Computed values

At the r2SCAN level, Cu2InSnS4 in I-42m shows a resistivity times mean free path along worst axis of 68.9 ×10⁻¹⁶ Ω m².

According to r2SCAN, rhombohedral V₂Co₃Ga₂ in R-3m has a colour CIELAB (L*) of 80, a colour CIELAB (a*) of -1, a colour CIELAB (b*) of -4 and a colour CIELAB (C*) of 4.

At the r2SCAN+rVV10 level, monoclinic NaPmBr₄ in P2/m shows an electron mass (along b) of 0.43 m_e and an electron mass (at 4° from the normal to the bc plane) of 6.1 m_e.

According to r2SCAN, NiMnN2 in I-42d has an energy of formation of -0.2 eV per atom.

At the r2SCAN level, monoclinic Ac₂ZnSnO₆ in P2₁/c shows an energy above hull of 0.0 meV/atom, a cohesive energy of 5.65 eV/atom, a density of 8.91 g/cm³ and a formation energy with spin-orbit coupling of -2.766 eV/atom.

According to r2SCAN, orthorhombic V₂FePd₆ in Fmmm (remark: metallic, and in good metals electrons carry most of the heat) has a bulk over shear modulus of 2.39, a longitudinal sound speed of 5.13 km/s, a transverse sound speed of 2.66 km/s, a mean sound speed of 2.98 km/s, a Debye temperature of 364 K and a minimum lattice thermal conductivity of 0.98 W/(m K).

At the r2SCAN+rVV10 level, monoclinic Ra₂SiSe₂S₂ in P2₁/m shows an energy above hull of 0.0 meV/atom, a cohesive energy of 4.59 eV/atom, a density of 5.53 g/cm³ and a formation energy with spin-orbit coupling of -1.774 eV/atom.

According to r2SCAN, orthorhombic Ca₃In₃Ga₈ in Immm has an electrons per atom (filled shells, In 5s) of 1.2, a band centre from the Fermi level (filled shells, In 5s) of -5.27 eV, an electrons per atom (filled shells, In 5p) of 2.1, a band centre from the Fermi level (filled shells, In 5p) of -3.47 eV, an electrons per atom (filled shells, Ga 4s) of 1.1 and a band centre from the Fermi level (filled shells, Ga 4s) of -6.50 eV.

According to r2SCAN, tetragonal LiBaAgAs₂ in I-4m2 has a mean Bader charge (Li) of 0.87 e, a mean Bader charge (Ba) of 1.33 e, a mean Bader charge (Ag) of -0.14 e and a mean Bader charge (As) of -1.03 e.

At the r2SCAN + spin-orbit coupling level, cubic WMnCo₂ in Fm-3m shows an orbital moments (spins along a, W) of -0.053 μB, an orbital moments (spins along a, Mn) of 0.017 μB and an orbital moments (spins along a, Co) of 0.079 μB.

According to r2SCAN, tetragonal Ni₉GaAs₂ in P4/mmm has a mean Bader charge (Ni) of -0.02 e, a mean Bader charge (Ga) of 0.45 e and a mean Bader charge (As) of -0.14 e.

At the r2SCAN shifted to the HSE06 gap level, orthorhombic CsAmNb₂O₇ in Pmc2₁ shows a refractive index at long wavelengths of 2.03, an electronic permittivity of 4.14, a refractive index at 589 nm of 2.10, a birefringence at long wavelengths of 0.028, a birefringence at 589 nm of 0.050 and an onset of direct absorption at 1 per μm of 2.70 eV.